- amorphous Ga-Zn mixed oxide with a molar Ga-to-Zn ratio of 1:5, Zn atom (bonded to 4 O; 3.40 Å from the defect) at interstitial H (charge -1; as H on metal; nearest metals Zn at 1.6 Å, Zn at 1.8 Å, Zn at 3.0 Å, Zn at 3.0 Å and Zn at 3.2 Å): r²SCAN (remark: not checked against measurements; a learned potential made the glass; usually not the lowest form at this charge; without the cell's charged background, about 0.2 eV higher per unit of positive charge; with the core hole its sign may differ) initial-state Zn 1s binding-energy shift (relative to its element's mean in the defect-free film) 0.47 eV, initial-state Zn 1s binding-energy shift (relative to the same atom without the defect) 0.13 eV